DFT results

Crystal, Space group, Functional, r²SCAN linear spin-splitting constant α_CBM [eV Å], Rashba contribution to the spin texture at the conduction band edge (r2SCAN) [%], Single-axis share of the spin texture at the conduction band minimum in r²SCAN [%], Overall uniaxial spin fraction at the conduction band minimum in r²SCAN [%], Valence-band-edge valley splitting calculated with r²SCAN [meV]
ZnAlSbTe, R3m, r2SCAN with spin-orbit coupling, 0.12, 100, 50, 50, 0.000